First-principles data

DFT (r2SCAN) predicts that V_O + N near the interface of a-SiO₂ on a-InGaZnO₄ (model 2) (6.6 Å deep in a-InGaZnO₄, measured from interface 1) (remark: one site in one model; a nearby site is lower; a lower state of another sort isn't counted; a lower structure may be missing; includes a wider rearrangement of the stack; not checked against measurements) has a binding energy (positive if bound) relative to a free N atom (charge +2 before and after) of 3.69 eV.